Crystal, Symmetry, Case, Functional, Remark, Result
clean Mo(110), -, "ordered monolayer of the phosphonic acid C4H11O3P (R-PO(OH)2 → RPO3* + H2, R = butyl), 2-molecule cell, 4.09 molecules/nm²", r2SCAN+rVV10 on rev-vdW-DF2 geometries, not checked against measurements, "per-molecule reaction energy ΔE_r (from the uncoated surface and gaseous reactant, ΔE_r < 0 favorable) -3.70 eV; substrate work function before coating 4.77 eV"
otherwise H-covered Si(001)-2×1, -, "reaction Si2H6(g) → SiH3* + SiH3* (dissociative adsorption) at the two atoms of one dimer (bare Si and bare Si), 2.36 nm² cell", RPBE//r2SCAN+rVV10, r2SCAN+rVV10 missed its lab check on barriers, "activation energy from the adsorbed state 0.53 eV; TS energy vs. separated reactants 0.67 eV; reverse reaction barrier 2.57 eV; overall activation energy, largest rise from any state to a later one 0.67 eV"
clean ruthenium (0001) versus OH-terminated amorphous HfO2 (6.7 OH/nm²), -, "initial uptake of tricarbonyl(trimethylenemethane)ruthenium after the inhibitor acetic acid (100 Pa; a layer with a one-molecule gap in each cell wherever it stays), precursor gas at 10 Pa", transition-state theory on optB88-vdW//r2SCAN+rVV10 (no better than guessing on published processes), "r2SCAN+rVV10 missed its lab check on sticking probabilities; first steps on ideal surfaces, not a film's selectivity; one patch of a glass that a learned potential made; the limits are for a further step that takes 1 s or no time; this approach missed its lab check on selectivity; uptake on HfO2 may be too high; uptake on Ru(0001) is rough", lower limit of log_10[R_uptake(Ru(0001))/R_uptake(HfO2)] at 150 °C -10.0; lower limit of log_10[R_uptake(Ru(0001))/R_uptake(HfO2)] at 250 °C -8.0; upper end of the range of log10(rate on Ru(0001) / rate on HfO2) for uptake at 150 °C -7.9; upper end of the range of log10(rate on Ru(0001) / rate on HfO2) for uptake at 250 °C -6.6
clean AlN(10-10) surface, -, "surface Al atom (bonded to 3 N, and to O of the adsorbate; level with the adsorbate-free surface's top heavy atom; Al-N 1.84 to 1.89 Å, Al-adsorbate O 1.83 Å) beside reacted acetic acid (split into C2H3O2 (on Al) and H (on N)), surface coverage 1.08 nm⁻²", HSE06 ΔSCF on r2SCAN+rVV10 geometries, "its lab check passed, but had no case like this; other products may be lower", XPS chemical shift of Al 2p3/2 from the substrate component 1.11 eV
O vacancy with 2 added H atoms near the amorphous Al2O3/amorphous InGaZnO4 interface, -, 0.4 Å into the a-Al2O3 from interface 2, TASK, one site in one model; one charge is only metastable; the same calculation in HSE06 missed its lab check, thermodynamic charge-state transition energy (+2/+1) measured from the valence band top of amorphous InGaZnO4 4.33 eV; thermodynamic charge-state transition energy (+2/0) measured from the valence band top of amorphous InGaZnO4 2.64 eV
"N-substituted 3C-SiC (F-43m, 0.926% of the C sublattice, dopant concentration 4.5×10²⁰ cm⁻³)", -, "periodically repeated neutral dopants, lattice constants fixed at the undoped r2SCAN values, no SOC", LAK on r2SCAN geometries, the same calculation in HSE06 missed its lab check, E_F − E_V 2.400 eV; optical m* for n-type carriers 0.338 m₀; unscreened plasma frequency 1.35 eV
rutile SnO2, -, "Mg_Sn, charge 0, spin 1, about C2v symmetry, nucleus: Sn with 6 O at 1.99 to 2.18 Å, 2.18 Å from the atom with the most spin, mean of 2 alike", hybrid DFT (HSE06), the isotropic part lacks core polarization, tin-119 hyperfine tensor eigenvalue with the smallest absolute value 50.4 MHz; intermediate-magnitude principal component of the tin-119 hyperfine interaction 53.3 MHz; A(¹¹⁹Sn) principal value (largest in magnitude) 60.9 MHz
beta-Si3N4, P63/m, "interstitial Al, charge +3, no free-carrier scattering, averaged over directions", r2SCAN + T-matrix and Boltzmann transport, this method missed its lab check on dopants that give free carriers; the defect's scattering is probably a little low; this method makes the pure crystal's conductivity far too high, "lattice thermal conductivity at room temperature for a defect concentration of 1 × 10¹⁷ cm⁻³ 205 W/m·K; phonon heat conductivity for 1 × 10¹⁸ defects per cubic centimetre at room temperature 202 W/m·K; phonon thermal conductivity at room temperature and a defect density of 1 × 10¹⁹ cm⁻³ 182 W/m·K; κ_ph (T = 300 K, N_def = 1 × 10²⁰ cm⁻³) 115 W/m·K; lattice part of the thermal conductivity at room temperature with 1 × 10²¹ defects per cm³ 47.0 W/m·K"
Mo(CO)6 adsorbed on α-cristobalite SiO2(101) with 4.9 Si-CH3 per nm², -, "coverage 0.61 per nm², intact", r2SCAN+rVV10, -, shortest non-bonded adsorbate C to surface H distance 2.69 Å
an O vacancy near the interface of Al2O3 on Si(001), -, "4.3 Å into the amorphous Al2O3 from interface 1, the upper (001) face of Si against Al2O3, at a site bonded to 3 Al, Fermi level at the VBM of Si, against O2 molecules", DFT (r2SCAN), one site in one model; includes a wider rearrangement of the stack; not converged with the cell's size; a lower structure may be missing; not checked against measurements, E_form(q = +2) 4.24 eV
amorphous Al2O3 with 7.2 OH per nm², -, "reaction [C4H7O2]* + MoO2Cl2 → Cl* + [C4H7O2]MoO2Cl* at a full inhibitor layer of butanoic acid (bound by nPrCOOH + OH* → C4H7O2* + H2O; 4.5 per nm²), 1.11 nm² cell, gas at 10 Pa", transition-state theory on HSE06-D3(BJ)//r2SCAN+rVV10, not checked against measurements; an unconfirmed saddle; one patch of a glass that a learned potential made; the slab has a lower form; with estimated vibrations, log10(k/s⁻¹) from the adsorbed state at 400 °C 2.6
theta-CuAl2, I4/mcm, Sn_Al, DFT-PBEsol, not checked against measurements, "relaxation volume 8.3 Å3; dE_f/dε for biaxial strain in the (001) plane, tension positive -54 meV/%; slope of defect formation energy vs. axial tensile strain, uniaxial stress in the [100] direction -18 meV/%"
amorphous indium gallium zinc oxide with an atomic ratio of In:Ga:Zn = 1:4:1, -, "O atom (bonded to 3 Ga; 3.79 Å from the defect) (the highest in coupling of 3 such) at interstitial H (charge -1; as a hydroxyl; nearest metals Ga at 2.4 Å, In at 2.4 Å, Ga at 2.6 Å, Ga at 2.7 Å and Ga at 3.3 Å)", LAK on r2SCAN geometries, "such values missed their lab check; a learned potential made the glass; metals trap two of the electrons, and in HSE06 such forms are almost never as stable as charge +1; includes a lasting rearrangement of the glass", ¹⁷O quadrupolar coupling constant C_Q 4.97 MHz
amorphous In-Zn-O with In:Zn = 1:2, -, "In atom (bonded to 6 O at 2.14 to 2.37 Å), non-defective cell, melt-quench realization 2", HSE06 on r2SCAN geometries, "such values missed their lab check, which had only other elements; a learned potential made the glass; the sign means little, as η is near 1", C_Q (e²qQ/h) of ¹¹⁵In -174 MHz
clean ruthenium (0001) versus OH-terminated amorphous SiO2 (4.1 OH/nm²), -, "initial uptake of (2,4-dimethylpentadienyl)(ethylcyclopentadienyl)ruthenium after the inhibitor aniline (100 Pa; a full layer wherever it stays), precursor gas at 10 Pa", transition-state theory on optB88-vdW//r2SCAN+rVV10 (no better than guessing on published processes), "r2SCAN+rVV10 missed its lab check on sticking probabilities; first steps on ideal surfaces, not a film's selectivity; one patch of a glass that a learned potential made; the slab has a lower form; this approach missed its lab check on selectivity; uptake on Ru(0001) may be too high; uptake on SiO2 is rough", log10 of the uptake rate ratio of Ru(0001) to SiO2 at 250 °C 4.3; log10 of the uptake rate ratio of Ru(0001) to SiO2 at 350 °C 3.2
interstitial B at the coincidence interface of tetragonal MoSi2(110) with N-terminated TiN(111), -, "one solute atom per 0.71 nm², matched at 4:9 surface cells, rotated by 0.1°, TiN strained by 0.9% and 0.6%", RPBE, "the same calculation in r2SCAN missed its lab check; an idealized interface, with no sites tried inside the TiN; the fracture surfaces are metastable", "Rice-Wang strengthening energy per solute atom (positive = strengthening, negative = embrittling), solute remaining on the MoSi2 surface 0.58 eV"
InGaZnO4, P2/m, "Li on Zn's site, with its cations ordered, net spin 2 μB at charge +1 and 1 μB at charge 0", hybrid DFT (HSE06), "the carrier changes its orbital on the way; from an extrapolated curve; such barriers missed their lab check, and real ones can be far lower", "classical electron trapping barrier from configuration-coordinate potential energy curves, defect charge +1 before capture 0.52 eV; Marcus barrier height for electron trapping at the defect with charge +1 0.78 eV; ΔE_b for hole capture, q = 0 (classical, from potential energy curves along the configuration coordinate) 0.14 eV; Marcus hole-capture barrier, q = 0 0.16 eV"
HfZrO4, Cmmm, "Ge on Hf's site, with the pure elements as reservoirs", r2SCAN with HSE06 band edges, not checked against measurements, energy of defect formation with the Fermi level at the gap centre 6.73 eV; thermodynamically stable charge state at E_F = E_VBM + E_g/2 0.00 e
gas-phase dissociative electron attachment e⁻ + P(OEt)3 → P(OEt)2⁻ + OEt, -, -, ωB97M-V//ωB97X-D3(BJ), not checked against measurements; a structure keeps a stray imaginary mode, 0 K thermochemical limit for the reaction 3.33 eV
CO2 adsorbed on Ru(0001) precovered with 9.8 CO per nm², -, 1.02 nm² cell, optB88-vdW//rev-vdW-DF2, the same calculation in rev-vdW-DF2 missed its lab check on clean surfaces; it binds differently on the clean surface, adsorption energy difference from the bare surface (positive if weaker) -0.12 eV
an O vacancy in a stack of orthorhombic Hf0.5Zr0.5O2 between W(001) electrodes with 6.0 more O per nm², -, "4.6 Å from the electrode's outer plane at interface 1, in the orthorhombic Hf0.5Zr0.5O2, at a site bonded to 2 Hf + 1 Zr, 7.5×10¹³ per cm²", LAK, one site in one model, "defect charge q for the Fermi level at that of the electrode 2 e; number of electrons the electrode gains from the defect, from Bader analysis 0.76"
the intermediate in the aqueous oxidation of the Ge-H bond of Ge(OH)3-H by peracetic acid, -, "3 further explicit waters, etchant at 1 mol/L, multistep oxidation; at this point: adduct", ωB97M-V/SMD//B3LYP-D4, -, bond order (Wiberg) of the Ge–H linkage to the departing fragment 0.85; IAO partial charge of the central Ge 1.45 e; IAO partial charge of the leaving hydrogen atom -0.13 e
[Cr(NH2OH)(H2O)5]³⁺ in aqueous solution, -, "octahedral, quartet, ligand bound by 1 O on N, protonated at amine N; ligand, in any protonation state: hydroxylamine", B3LYP-D4/C-PCM with no outer waters, -, O–H bond length for the most positively charged H 0.975 Å; ZPE 449.8 kJ mol⁻¹; coordination number of the Cr center 6
gas-phase reaction PH2(tBu) → PH3 + Me2C=CH2, -, -, transition-state theory on r2SCAN-D4//PBE0-D3(BJ), not checked against measurements, log10 of the high-pressure-limit rate constant in s⁻¹ at 200 °C -13.1; log10 of the high-pressure-limit rate constant in s⁻¹ at 300 °C -8.3; log10 of the high-pressure-limit rate constant in s⁻¹ at 400 °C -5.0
bare (001) surface of the monoclinic polymorph of HfO2, -, "ordered monolayer of the phosphonic acid C10H6F17O3P (R-PO(OH)2 → RPO3H* + H*, R = 1H,1H,2H,2H-perfluorodecyl, H* on a surface anion)", BEEF-vdW on rev-vdW-DF2 geometries, "this kind of calculation missed its lab check; at one density or more, includes a rearrangement of the surface; at one density or more, protons moved, so the layer isn't quite the equation's product; at one density or more, the reference surface relaxed to a lower form", "packing density with the lowest energy per molecule among 1.9, 2.53 and 3.79 1.90 molecules/nm²"
CuAl, C2/m, "Ru_Cu, Cu 2a site, β = 125°", LAK + defect scattering theory, not checked against measurements, isotropic average of the dilute-limit defect resistivity per at.% 11.7 μΩ cm per at.%
post-reaction complex of the ligand exchange In(CH3)3 + Zn(C2H5)2 → In(C2H5)(CH3)2 + Zn(C2H5)(CH3) in the gas phase, -, spin multiplicity 1, ωB97X-D3(BJ), -, In-C bond length (bond that breaks during the reaction) 2.76 Å; MBO of the In–C bond that breaks in the reaction 0.11; Zn-C bond length (bond that breaks during the reaction) 2.91 Å; MBO of the Zn–C bond that breaks in the reaction 0.06; In–C distance (bond formed in the reaction) 2.19 Å; In-C Mayer bond order (bond formed by the reaction) 0.92
amorphous In-Zn-O with In:Zn = 1:3, -, "Zn atom (bonded to 4 O at 1.91 to 2.06 Å) (the lower in coupling of 2 such), non-defective cell, melt-quench realization 4", HSE06 on r2SCAN geometries, such values missed their lab check; a learned potential made the glass, C_Q (e²qQ/h) of ⁶⁷Zn -17.3 MHz
adlayer of dmap on Al/Ni-terminated NiAl(110), -, "0.94 nm² cell, dmap: 1-dimethylamino-2-propoxide", rev-vdW-DF2, -, work function at an adsorbate density of 4.3 nm⁻² 3.69 eV; layer-averaged Bader charge of the adsorbates at a surface density of 4.3 nm⁻² -0.86 e
gaseous Rh(NO), -, name: nitrosylrhodium, binary-encounter-Bethe (BEB) theory on Hartree-Fock orbitals with an ωB97M-V threshold, not checked against measurements; its ionization threshold is unsure; Hartree-Fock's electronic state may differ from DFT's, electron-impact TICS at 8 eV 0.000226 Å²; electron-impact TICS at 10 eV 0.301 Å²; electron-impact TICS at 12 eV 1.14 Å²; electron-impact TICS at 15 eV 2.38 Å²; electron-impact TICS at 20 eV 4.07 Å²; electron-impact TICS at 30 eV 6.55 Å²
pseudomorphic W/Ag(111), -, 3 ML, r2SCAN+rVV10, -, "electronic work function (EWF) 4.79 eV; nearest-neighbor distance from the first layer to substrate Ag 2.90 Å; net Bader charge per atom of the first layer 0.12 e; top-layer spin magnetic moment per atom (Hirshfeld, absolute value) 0.00 μB; surface d-band center vs. E_F, top layer 0.09 eV"
amorphous indium gallium zinc oxide with an atomic ratio of In:Ga:Zn = 2:3:1, -, "Ga atom (with a share of the trapped electrons; neighbours O at 1.88, 1.98 and 2.01 Å; nearest metal In at 2.75 Å; 2.5 Å from the defect) at interstitial H (charge -1; as a hydroxyl; nearest metals Ga at 2.5 Å, Ga at 2.7 Å, In at 2.8 Å, In at 3.0 Å and Ga at 3.2 Å)", DFT (r2SCAN), "such values missed their lab check; a learned potential made the glass; it may ionize in a larger cell; metals trap two of the electrons, and in HSE06 such forms are almost never as stable as charge +1", NQCC C_Q for Ga-71 17.3 MHz; electric field gradient asymmetry parameter 0.68